ZnGeAsP in I212121; DFT-r2SCAN; convex hull distance ΔE_hull 7 meV atom⁻¹; cohesive energy 3.15 eV/atom; crystallographic density D_x 4.78 g/cm^3
BaSi2-type BaGe2, (100)-oriented surface, top layer Ba, then Ge; DFT-r2SCAN; scalar surface stress ½ Tr f (positive if tensile) 0.5 N/m
Ca3Mn2O7 in Cmc21, #36, (100)-oriented surface, top layer O, then Ca; r2SCAN+U; calculated forbidden gap width at the crystal surface 1.58 eV
MgTe2O5 in Pbcn, #60, C at the O position (C_O), site 4c at 0 0.44 0.25, in the growth that favours it most; r2SCAN with HSE06 band edges (remark: further charges may be stable); E_form at the VBM (q = -2) 8.57 eV